crystal & theory & net change in energy since the start [eV] \\
\hline
Si: the Si(001) surface with 1 F, 1 Ge and 1 H added, and 1 Si removed, structure 78a619 & PBEsol & -3.85 \\